Computed values

rVV10 run on Li₂O (dilithium oxide), film, in (311) orientation,, about 14 Å thick, with Ag for the outermost Li finished: calculated E_gap = 1.0 eV
r2SCAN meta-GGA run on Gd₂Si₂O₇ (gadolinium disilicate) [No. 12] finished: largest local magnetic moment (spin contribution) = 6.921 Bohr magnetons
WC run on breyite (monocalcium silicate) [No. 2] finished: calculated widest band gap in the vicinity of the Fermi level = 4.896 eV, calculated energy of the lowest unoccupied state relative to the highest occupied state = 4.896 eV
r2SCAN+rVV10 run on Pt3Al [P4/mbm], Ru substituting for Pt (site 1 of 3), 1 in 24 finished: substitution energy = 1.2 eV
vdW-DF-cx run on HfNi₆Ge₆ [No. 191], (101̄1) facet, 11.4 Å film finished: work function Φ = 4.7 eV
r2SCAN meta-GGA run on CaBi₂S₄ [No. 166] finished: hole effective mass m_h* harmonically averaged over directions = 1.837 mₑ
HSE06 hybrid DFT run on ordered Mg₃In₀.₅Al₀.₅ [No. 123] finished: electronic density of states near the Fermi level (within about 0.4 eV) = 0.363 states/eV per atom
HSE06 hybrid DFT run on TiPdIn, film, in (101̄0) orientation,, about 8 Å thick, with Zn for the outermost In finished: calculated E_gap = 0.0 eV
rVV10 run on Sn₂GeS₂Se₄ [No. 12], ultrathin sheet, 1 layer finished: ΔH_f = -0.2 eV per atom
r2SCAN meta-GGA run on Cs₂RbGaF₆ [No. 225], (110) facet, 6.5 Å film finished: E_vac − E_CBM = 1.1 eV
revTPSS run on Rb₂Se₅ [No. 12] (remark: doubtful: it includes the strain energy of another functional's geometry) finished: ΔH_f = -0.6 eV per atom
r2SCAN+rVV10 run on Mg₄Rh₂Ag₃ [No. 164], (101̄0) facet, 7.7 Å film finished: electronic density of states near the Fermi level (within about 0.2 eV) = 0.417 states/eV per atom